Simulation summary

Compound  Symmetry  Case  Method  Remark  Result
LiGaSi  F-43m  (110) surface, 4.1 Å film  r2SCAN meta-GGA  -  mean distance to the nearest neighbour 2.459 Å; distance between the film's outermost nuclei 3.043 Å; shortest distance between two atoms 2.402 Å
Hf3Ti4N7  I4mm  -  GGA-PBEsol  -  formation energy -1.87 eV/atom
Lu4Zr3TiO14  R-3m  -  r2SCAN meta-GGA  -  volume 12.5 Å³/atom
Bi3SeS3(010) slab  P21/m  thickness t = 9.6 Å  PBEsol+D3(BJ)  doubtful: it includes the strain energy of another functional's geometry  surface energy 0.59 J/m2
YCuIn  P-62m  -  r2SCAN+D3(BJ)-ATM  -  formation energy -0.52 eV/atom
Cu4Al3GaTe8  C2  -  GGA-PBEsol  -  formation energy -0.28 eV/atom
SiSe  Cmc21  -  mTASK  -  computed band gap 1.22 eV
YInSe2  R3m  -  r2SCAN meta-GGA  -  volume 28.8 Å³/atom
TiCr2  Fd-3m  Zr substituting for Cr, 1 in 16  r2SCAN meta-GGA  -  substitution energy 1.70 eV
CaNiAgGe  P4/nmm  -  DFT-LDA  doubtful: it includes the strain energy of another functional's geometry  formation energy -0.37 eV/atom
Ti6Pt7Al16  Fm-3m  Au substitutional on Pt (site 1 of 2), 1 out of 7  HISS  -  density of states within about 0.4 eV of the Fermi level 0.201 states/eV per atom
Y2Ni4Ge3Si  P-4m2  neutral Ge-on-Ni antisite (site 1 of 3), 30-atom cell, from the pure elements  r2SCAN-L  doubtful: it includes the strain energy of another functional's geometry  formation energy 1.08 eV
TiRu2Ge  -  (110)-cut slab, ~8 Å thick  optB86b-vdW  -  work function 4.53 eV
La3LuO6  Cm  -  GGA-PBEsol  -  mean electronic relative permittivity 4.834; long-wavelength refractive index (mean over directions) 2.199
Mg3HfAu4(110) slab  P4/mmm  thickness t = 4.6 Å  r2SCAN meta-GGA  -  computed band gap 0.00 eV
InGa3Al2N3AsP2  P1  -  r2SCAN meta-GGA  -  density of states within about 0.4 eV of the Fermi level 0.091 states/eV per atom; energy of mixing from Ga4Al2N3AsP2 and In4Al2N3AsP2 in the R3 structure 51.26 meV/atom
Hg2ZnSeTe2(010) slab  Cm  thickness t = 4.4 Å  HSE03  -  computed band gap 2.10 eV
Hf3Mn2Pd(101) slab  P4/mmm  thickness t = 9.0 Å  r2SCAN meta-GGA  -  mean distance to the nearest neighbour 2.702 Å; distance between the film's outermost nuclei 8.603 Å; shortest distance between two atoms 2.560 Å
ZrNbN  P4/nmm  (100) surface, 4.9 Å film  HSE06 hybrid DFT  doubtful  density of states within about 0.2 eV of the Fermi level 0.442 states/eV per atom
Ru5Ir3AgCu  P3m1  Pd substitutional on Ir (site 1 of 3), dopant: Pd, 11.1%  PBEsol+DMFT  -  largest lasting moment of a d shell in the paramagnet 0.441 μB; largest instantaneous moment of a d shell 1.610 μB
Au3In4  I-43d  neutral In antisite on the Au site, cell size N_atoms = 28  r2SCAN+SOC  -  density of states within about 0.4 eV of the Fermi level 0.329 states/eV per atom
In5N2As2Sb  R3m  -  vdW-DF2  doubtful: it includes the strain energy of another functional's geometry  formation energy 0.25 eV/atom
Fe3Co3Pt2Ni2  Pm  Cu substituting for Pt (14-fold site), 1 in 6  GGA-PBEsol  -  lattice constant a 6.340 Å; lattice constant b 2.702 Å; lattice constant c 6.823 Å; mean distance from the doped site to its 14 nearest neighbours 2.691 Å; change in volume per atom -1.006 %
CsY2TlSe4(11-20) slab  P-6m2  thickness t = 6.2 Å  HSE06 hybrid DFT  -  computed band gap 2.33 eV